PET-OMAD-S (machine-learned potential) predicts that LaAlTa$_{2}$O$_{8}$ [P2/m, no. 10] has a lowest q = 0 optical phonon frequency ν$_{opt}$ (minus sign if imaginary) of -27.53 cm⁻¹.